Simulation summary

H/Si(001)-(2×1), H-covered everywhere but the reaction site, reaction Cl* + H* → HCl(g) (recombinative desorption) at the two atoms of one dimer (Si-Cl and Si-H), periodic surface cell, 2.36 nm² | HSE06-D3(BJ)//r²SCAN+rVV10 with a CCSD(T) cluster correction (remark: not checked against measurements) | ΔE$_{rxn}$ (separated products) 2.99 eV